[r2SCAN molecular dynamics] initially bare monoclinic HfO2(-111), then modified (O replaced by S: 5.3 per nm²), recoil ejection of HfS from the surface, kick along the outward normal to the group HfS as a whole with ligands that it shared with its neighbours, which has 3 Hf-O, 2 Hf-S and 1 S-Hf bonds to the surface and whose Hf lies 1.44 Å below the highest atom, 1.31 nm² cell at 0 K, one trajectory after a recoil of 19.02 eV, the departing fragment being the kicked atoms with any ligands that hung on them, less any that have broken away (remark: may be off, as the trajectory didn't conserve energy well): magnetic moment within the departing fragment's atomic spheres (at 111.06 fs) = 0.00 μB, magnetic moment within the departing fragment's atomic spheres (at 135.06 fs) = 0.00 μB, magnetic moment within the departing fragment's atomic spheres (at 168.06 fs) = 0.00 μB, magnetic moment within the departing fragment's atomic spheres (at 216.06 fs) = 0.00 μB, magnetic moment within the departing fragment's atomic spheres (at 274.77 fs) = 0.00 μB, magnetic moment within the departing fragment's atomic spheres (at 334.42 fs) = 0.00 μB